compound & space group & case & functional & remark & result \\
\hline
bare Ru(0001) slab & - & C atom (in C8H8O2Ru; bonded to O and Ru, and to 3 Ru of the surface; one of 2 alike) of reacted tricarbonyl(1,3-cyclohexadiene)ruthenium (split into C8H8O2Ru (on Ru) and CO (on Ru)), adsorbate coverage of 0.99 per nm² & r²SCAN+rVV10 & other products may be lower & interatomic distance between bonded C and O atoms 1.24 Å; interatomic distance between bonded C and Ru atoms 2.01 Å; shortest C–Ru_surf bond distance 2.13 Å; longest adsorbate–surface C–Ru bond 2.37 Å; height z (z = 0 at the top heavy atom of the adsorbate-free surface) 1.7 Å \\
OH-terminated m-HfO$_{2}$($\bar{1}$11) (terminal OH: 2.3 nm⁻², bridging OH: 2.3 nm⁻²) & - & C atom (bonded to O, and to Hf of the surface) of intact adsorbed CO, adsorbate coverage of 0.76 per nm² & r²SCAN+rVV10 & - & interatomic distance between bonded C and O atoms 1.12 Å; carbon–hafnium bond distance to the surface 2.54 Å; height z (z = 0 at the top heavy atom of the adsorbate-free surface) 0.6 Å \\
O(2×1)/Mo(110) with threefold-hollow adsorption at θ_O = 0.5 & - & C atom (bonded to O and Mo; one of 5 alike) of intact adsorbed Mo(CO)6, adsorbate coverage of 0.89 per nm² & r²SCAN+rVV10 & at best metastable, as a reacted form is lower & interatomic distance between bonded C and O atoms 1.14 Å; interatomic distance between bonded C and Mo atoms 2.07 Å; height z (z = 0 at the top heavy atom of the adsorbate-free surface) 2.5 Å \\
bare Rh(111) slab & - & C atom (bonded to O, and to 3 Rh of the surface) of intact adsorbed CO, adsorbate coverage of 1.01 per nm² & r²SCAN+rVV10 & - & interatomic distance between bonded C and O atoms 1.18 Å; shortest C–Rh_surf bond distance 2.06 Å; longest adsorbate–surface C–Rh bond 2.07 Å; height z (z = 0 at the top heavy atom of the adsorbate-free surface) 1.4 Å \\
bare Ir(111) slab & - & C atom (bonded to O and Co, and to 3 Ir of the surface) of intact adsorbed CoCp(CO)2, adsorbate coverage of 0.98 per nm² & r²SCAN+rVV10 & partly dissociated, with a bond stretched by over 18%; at best metastable, as a reacted form is lower & interatomic distance between bonded C and O atoms 1.27 Å; interatomic distance between bonded C and Co atoms 1.93 Å; shortest C–Ir_surf bond distance 2.11 Å; longest adsorbate–surface C–Ir bond 2.53 Å; height z (z = 0 at the top heavy atom of the adsorbate-free surface) 1.6 Å \\
alpha-quartz SiO$_{2}$ & P3$_{2}$21, no. 154 & C-on-O substitution (C$_\text{O}$), q = +2, point group C1 & r2SCAN & further local modes may be missing & C–O bond length at the defect 1.272 Å; net spin magnetic moment 0 μ_B \\
amorphous Al$_{2}$O$_{3}$ with 7.2 F atoms/nm² & - & C atom (bonded to O and 2 C; one of 2 alike) of intact adsorbed acetylacetone (enol), adsorbate coverage of 0.90 per nm² & r²SCAN+rVV10 & one small patch, and a learned potential made the glass; the surface is metastable, as it has a lower form & interatomic distance between bonded C and O atoms 1.28 Å; shortest C-C bond distance 1.40 Å; largest bonded C–C distance 1.49 Å; height z (z = 0 at the top heavy atom of the adsorbate-free surface) 0.8 Å \\
bare W(110) slab & - & C atom (in C5O5W; bonded to O and W; one of 3 alike) of the adsorbed product of the step W(CO)6 → W(CO)5* + CO*, adsorbate coverage of 0.88 per nm² & r²SCAN+rVV10 & the product may have lower forms & interatomic distance between bonded C and O atoms 1.14 Å; interatomic distance between bonded C and W atoms 2.03 Å; height z (z = 0 at the top heavy atom of the adsorbate-free surface) 3.8 Å \\
pristine (001) facet of C54-type TiSi$_{2}$ & - & C atom (bonded to O and 2 C) of intact adsorbed acetylacetone (enol), adsorbate coverage of 0.64 per nm² & r²SCAN+rVV10 & the thin slab distorts; the surface is metastable, as it has a lower form & interatomic distance between bonded C and O atoms 1.32 Å; shortest C-C bond distance 1.35 Å; largest bonded C–C distance 1.50 Å; height z (z = 0 at the top heavy atom of the adsorbate-free surface) 3.0 Å \\
clean CoSi$_{2}$(111) surface with Si–Co–Si trilayer termination & - & C atom (bonded to O and Mo, and to Co of the surface) of intact adsorbed Mo(CO)6, adsorbate coverage of 0.91 per nm² & r²SCAN+rVV10 & at best metastable, as a reacted form is lower & interatomic distance between bonded C and O atoms 1.28 Å; interatomic distance between bonded C and Mo atoms 2.22 Å; carbon–cobalt bond distance to the surface 1.77 Å; height z (z = 0 at the top heavy atom of the adsorbate-free surface) 1.4 Å \\
bare RuAl(110) surface & - & C atom (bonded to O and W; one of 3 alike) of intact adsorbed W(CO)6, adsorbate coverage of 1.00 per nm² & r²SCAN+rVV10 & at best metastable, as a reacted form is lower & interatomic distance between bonded C and O atoms 1.14 Å; interatomic distance between bonded C and W atoms 2.02 Å; height z (z = 0 at the top heavy atom of the adsorbate-free surface) 3.9 Å \\
bare MgO(100) & - & C atom (bonded to O and W; one of 5 alike) of intact adsorbed W(CO)6, coverage 0.71 per nm² & r²SCAN+rVV10 & - & interatomic distance between bonded C and O atoms 1.16 Å; interatomic distance between bonded C and W atoms 2.00 Å; height z (z = 0 at the top heavy atom of the adsorbate-free surface) 2.7 Å \\